Task: estimate the r²SCAN+rVV10 result for La- and Ta-codoped o-HfO2 (Pca2₁), La at 6.25% and Ta at 6.25% of the cation sublattice (coherently strained (001) film, +2% biaxial, disorder represented by one Hf28La2Ta2O64 quasirandom cell, single ferroelectric domain, 1-axis long, 3-axis parallel to the fluorite-referenced polarization) (remark: not checked against measurements).
Answer: piezoelectric coefficient e33 -2.34 C m⁻², piezoelectric coefficient e31 -3.65 C m⁻², piezoelectric coefficient e32 -2.07 C m⁻², piezoelectric coefficient e15 -0.66 C m⁻² and piezoelectric coefficient e24 0.36 C m⁻²

Task: estimate the r²SCAN+rVV10 result for polar orthorhombic (Pca21) ZrO2 with Sb on 18.8% of the cation sites and compensating vacancies on 4.69% of the O sites (mechanically free, single Zr26Sb6O61 SQS, monodomain, long axis as 1, polarization as 3, sign of P taken from the fluorite reference) (remark: not checked against measurements).
Answer: piezoelectric coefficient e33 -0.92 C m⁻², piezoelectric coefficient e31 -1.51 C m⁻², piezoelectric coefficient e32 -1.27 C m⁻², piezoelectric coefficient e15 -0.39 C m⁻² and piezoelectric coefficient e24 0.47 C m⁻²

Task: estimate the DFT-LDA result for polar orthorhombic (Pca21) ZrO2 with Gd on 6.25% of the cation sites and compensating vacancies on 1.56% of the O sites (coherently strained (111) film, -1% biaxial, disorder represented by one Zr30Gd2O63 quasirandom cell, single ferroelectric domain, 1-axis long, 3-axis parallel to the fluorite-referenced polarization) (remark: not checked against measurements; the polar phase is strongly distorted; functionals disagree widely).
Answer: piezoelectric coefficient e33 0.66 C m⁻²

Q: What does r²SCAN give for gadolinium-doped wurtzite GaN (33.3% of cation sites) ((0001) film, εxx = εyy = -1%, single SQS cell (Ga32Gd16N48), single ferroelectric domain) (remark: not checked against measurements)?
A: The piezoelectric coefficient e33 is 1.25 C m⁻², the piezoelectric coefficient e31 is -0.68 C m⁻², the piezoelectric coefficient e15 is -0.44 C m⁻² and the effective e31 of a clamped film is -1.30 C m⁻².